Compound	Space group	Method	Result
GdTeCl	P4/nmm	r²SCAN+rVV10 shifted to the HSE06 gap	calculated optical absorption onset relative to E<sub>g</sub> 0.39 eV; direct optical absorption onset E<sub>onset</sub> at 10 μm⁻¹ 2.08 eV; direct absorption coefficient at 589 nm 11 per μm; theoretical maximum power conversion efficiency of a 0.5 μm thick solar cell from direct absorption 23.5 %
BaAg<sub>2</sub>PbCl<sub>6</sub>	R3	r²SCAN+rVV10	CBM effective mass 1.00 mₑ
La<sub>4</sub>RuSe<sub>3</sub>	P2/c	r²SCAN+rVV10	number of electrons in occupied 4p states per Se atom 4.5; barycentre of the filled part of the Se 4p band referenced to the Fermi energy -4.06 eV
La<sub>3</sub>Ir<sub>2</sub>Ga<sub>3</sub>	C2/m	r2SCAN meta-GGA	E<sub>form</sub> -0.77 eV per atom